## LiLuBr2Cl2 (P2/c), gap: HSE06, wavelength: 589, thickness: 500
r2SCAN+rVV10 with independent particles and HSE06's gap, where absorption reaches 1 per μm results
remark: by direct transitions alone, 0.21 eV above the indirect gap
photon energy at which the absorption coefficient reaches 1 μm⁻¹: 5.36 eV